Calculated properties

1. NiIrGe2 (P21/m): DFT-r2SCAN density of states within about 0.2 eV of the Fermi energy 0.331 states/eV per atom